Calculated properties

Formula  Case  Method  Remark  Optical permittivity along a  Optical permittivity along b  Optical permittivity along c
NaCl-type SrO with 2 Ba substituted for Sr per 16 formula units  one quasi-random cell, stress-free, space group Fmmm, pseudocubic axes a ≤ b ≤ c  DFT-LDA  the same calculation in PBEsol on the r2SCAN+rVV10 structure missed its lab check  3.94  3.94  3.94
Ruddlesden-Popper phase Ba₅Zr₄O₁₃  fully relaxed, space group C2/c, axes of the ideal Ruddlesden-Popper cell with a ≤ b  DFT (PBEsol)  the same calculation in PBEsol on the r2SCAN+rVV10 structure missed its lab check; its symmetry isn't settled  4.79  4.79  4.81
BaTiO₃ perovskite (1 Sc replacing Ti, 1 H interstitial, 8-f.u. cell)  most stable configuration found, fully relaxed, P1 symmetry, pseudocubic a ≤ b ≤ c  DFT (PBEsol)  the same calculation in PBEsol on the r2SCAN+rVV10 structure missed its lab check  5.79  5.60  5.49
perovskite CaTiO₃/CaHfO₃ (111) superlattice  alternating slabs of 1 and 1 cation planes, no applied stress, P21/c, pseudocubic basis (a ≤ b ≤ c)  PBEsol on r²SCAN+rVV10 geometries  this method missed its lab check  5.20  5.25  5.25
perovskite SrTiO₃ with 1 Sr replaced by Na and 1 Ti by Ta in a supercell of 8 formula units  solid solution modeled by a single SQS, zero applied stress, Cm space group, a ≤ b ≤ c in pseudocubic notation  DFT (PBEsol)  the same calculation in PBEsol on the r2SCAN+rVV10 structure missed its lab check  5.94  5.92  5.92
perovskite SrZrO3 with 1 C for Zr in 8 formula units  stress-free, space group P1, pseudocubic axes a ≤ b ≤ c  DFT-LDA  the same calculation in PBEsol on the r2SCAN+rVV10 structure missed its lab check  4.37  4.36  4.41
perovskite SrTiO₃ with 1 Sr replaced by Ba and 1 Ti by Hf in a supercell of 8 formula units  one quasi-random cell, stress-free, space group R3, pseudocubic axes a ≤ b ≤ c  PBEsol on r²SCAN+rVV10 geometries  this method missed its lab check  5.82  5.82  5.82
rutile (101) TiO₂/ZrO₂ SL  1/3 cation-layer stacking, stress-free Pc structure, axes of the ideal rutile cell  PBEsol on r²SCAN+rVV10 geometries  this method missed its lab check  5.26  5.37  6.03
perovskite BaTiO3 with 1 La for Ba and 1 Sc for Ti in 8 formula units  one quasi-random cell, stress-free, space group R3m, pseudocubic axes a ≤ b ≤ c  PBEsol on r²SCAN+rVV10 geometries  this method missed its lab check  5.84  5.84  5.84
anatase cell of 32 TiO₂ units in which aluminum replaces 2 of the titanium atoms and 1 oxygen atom is missing  most stable of the configurations tested, unstressed C2/m structure, axes as in ideal anatase with a ≤ b  PBEsol on r²SCAN+rVV10 geometries  this method missed its lab check  6.47  6.35  5.98
rutile TiO2 with 1 S for O in 16 formula units  stress-free, space group Fmm2, the ideal rutile cell's axes a ≤ b  DFT (PBEsol)  the same calculation in PBEsol on the r2SCAN+rVV10 structure missed its lab check; the rutile cell can't hold a distortion that may lower it  7.29  7.29  9.18